pristine MgO(100), one impact of a neutral 25 eV Ar atom, normal incidence, aimed 0.1 Å from the highest atom (O), path passing 0.09 Å from O at the top and 0.10 Å from Mg 2.1 Å below the top, slab at 0 K
functional: r²SCAN molecular dynamics
remark: the total energy wasn't well conserved; one trajectory, not a mean
kinetic energy of the atoms that stay (at the run's end, after 218 fs): 7.77 eV
gain in potential energy (at the run's end, after 218 fs): 8.63 eV
energy carried off by the damping that stands for the surrounding solid (at the run's end, after 218 fs): 5.92 eV